{"formula": "ScRh₃", "sg": "I4/mmm, #139", "xc": "r2SCAN", "450 nm reflectance [%]": 60, "550 nm reflectance [%]": 63, "633 nm reflectance [%]": 64, "650 nm reflectance [%]": 65}